- clean Si(100)-p(2×2) surface with asymmetric dimers, surface Si atom (bonded to 3 Si, and to Cl of the adsorbate; 0.5 Å below the adsorbate-free surface's top heavy atom; one of 2 alike) beside intact adsorbed InCl3, coverage 0.85 per nm²: r²SCAN+rVV10 (remark: partly dissociated, with a bond stretched by over 18%; at best metastable, as a reacted form is lower) lower end of the Si–Si bond-length range 2.32 Å, maximum bond distance r$_{max}$(Si–Si) 2.39 Å, surface–adsorbate Si–Cl bond length 2.14 Å
- bare (001) surface of C54-TiSi$_{2}$, surface Si atom (bonded to 2 Si and 2 Ti, and to N of the adsorbate; 1.1 Å above the adsorbate-free surface's top heavy atom) beside reacted Sn(NMe2)4 (split into C2H6NSn (on Si and Ti), 2 × C2H6N (on Ti) and C2H6N (on Si)), coverage 0.64 per nm²: r²SCAN+rVV10 (remark: the thin slab distorts; the surface is metastable, as it has a lower form; other products may be lower) lower end of the Si–Si bond-length range 2.36 Å, maximum bond distance r$_{max}$(Si–Si) 2.45 Å, min. Si-Ti bond distance 2.63 Å, maximum Si–Ti bond length 2.80 Å, surface–adsorbate Si–N bond length 1.74 Å